Calculated properties

Task: estimate the r2SCAN+D3(BJ) result for In₄S₃Se₅ in Cm (Cm ordered phase, 40% dissimilar pairs).
Answer: E − E(Cm order, 44% unlike pairs) -3.270 meV/atom

Q: What does GFN1-xTB (tight binding) give for AlGa₂P₃ in Cm (Cm ordered phase, 39% dissimilar pairs)?
A: The E − E(Cm order, 44% unlike pairs) is 4.164 meV/atom.

Task: estimate the DFT (LDA) result for SSeZn₂ in Cm.
Answer: E − E(Cm order, 44% unlike pairs) 1.273 meV/atom

Q: What does DFT-r2SCAN give for AsBa₄Hg₂P₃ in P1 (P1 ordered phase, 38% dissimilar pairs)?
A: The E − E(Cm order, 44% unlike pairs) is 2.669 meV/atom.

Task: estimate the DFT-HSE06 result for Ru4Ag2CuNi5 in Cm (Cm order with 33% unlike pairs) (remark: doubtful: it includes the strain energy of another functional's geometry).
Answer: E − E(Cm order, 44% unlike pairs) -4.288 meV/atom

Task: estimate the DFT (LDA) result for Ga2AlN3 in Cm (Cm order with 39% unlike pairs) (remark: doubtful: it includes the strain energy of another functional's geometry).
Answer: E − E(Cm order, 44% unlike pairs) -0.930 meV/atom